Calculations on an ordered monolayer of the alkyne C8H6 (R-C≡CH → RCC* + ½ H2, R = phenyl) on clean Cu(111) single-crystal surface (3.64 molecules per nm², 1 per cell) with optB88-vdW on rev-vdW-DF2 geometries (remark: not checked against measurements) yield a monolayer formation energy per molecule from the uncoated substrate and the vapor (negative values favorable) of -1.11 eV.

With rev-vdW-DF2, we obtain for an ordered monolayer of the alcohol C4H10O (R-OH → RO* + ½ H2, R = butyl) on bare Ru(0001) (5.29 molecules per nm², 1 per cell) (remark: not checked against measurements) a monolayer formation energy per molecule from the uncoated substrate and the vapor (negative values favorable) of -1.00 eV, a reaction energy per unit area relative to the uncoated surface and gas-phase molecules (negative = favorable) of -5.3 eV/nm² and a work function Φ of the uncoated substrate of 5.33 eV.

With r²SCAN+rVV10 on rev-vdW-DF2 geometries, we obtain for an ordered monolayer of the thiol C2H6S (R-SH → RS* + H*, R = ethyl, H* on a surface anion) on bare (001) surface of the monoclinic polymorph of HfO₂ (3.79 molecules per nm², 1 per cell) (remark: not checked against measurements) a monolayer formation energy per molecule from the uncoated substrate and the vapor (negative values favorable) of -1.82 eV.

With BEEF-vdW on rev-vdW-DF2 geometries, we obtain for an ordered monolayer of the thiol C2H6S (R-SH → RS* + ½ H2, R = ethyl) on pristine TiN(100) (4.48 molecules per nm², 2 per cell) (remark: not checked against measurements) a monolayer formation energy per molecule from the uncoated substrate and the vapor (negative values favorable) of -0.96 eV and a work function Φ of the uncoated substrate of 3.14 eV.

Calculations on an ordered monolayer of the carboxylic acid C7H6O2 (R-COOH → RCOO* + H*, R = phenyl, H* on a surface anion) on clean α-Al₂O₃(0001) surface (5.11 molecules per nm², 2 per cell) with r²SCAN+rVV10 on rev-vdW-DF2 geometries (remark: not checked against measurements) yield a monolayer formation energy per molecule from the uncoated substrate and the vapor (negative values favorable) of -2.65 eV.

Calculations on an ordered monolayer of the carboxylic acid C11H5F17O2 (R-COOH → RCOO* + ½ H2, R = 1H,1H,2H,2H-perfluorodecyl) on clean Mo(110) single-crystal surface (2.86 molecules per nm², 1 per cell) with BEEF-vdW on rev-vdW-DF2 geometries (remark: not checked against measurements; a carboxylate has bent over, and binds through its carbon too) yield a monolayer formation energy per molecule from the uncoated substrate and the vapor (negative values favorable) of -2.55 eV.

Calculations on an ordered monolayer of the phosphonic acid C8H19O3P (R-PO(OH)2 → RPO3H* + ½ H2, R = octyl) on clean W(110) single-crystal surface (4.04 molecules per nm², 2 per cell) with BEEF-vdW on rev-vdW-DF2 geometries (remark: not checked against measurements) yield a monolayer formation energy per molecule from the uncoated substrate and the vapor (negative values favorable) of -2.69 eV and a work function Φ of the uncoated substrate of 5.07 eV.

With optB88-vdW on rev-vdW-DF2 geometries, we obtain for an ordered monolayer of the thiol C6H6S (R-SH → RS* + H*, R = phenyl, H* on a surface anion) on pristine Cu₂O(111) (3.23 molecules per nm², 1 per cell) (remark: not checked against measurements; a non-stoichiometric surface may be more stable; includes a rearrangement of the surface) a monolayer formation energy per molecule from the uncoated substrate and the vapor (negative values favorable) of -2.28 eV.

With optB88-vdW on rev-vdW-DF2 geometries, we obtain for an ordered monolayer of the alkyne C6H10 (R-C≡CH → RCC* + ½ H2, R = butyl) on bare Co(0001) (4.76 molecules per nm², 1 per cell) (remark: not checked against measurements) a monolayer formation energy per molecule from the uncoated substrate and the vapor (negative values favorable) of -2.28 eV.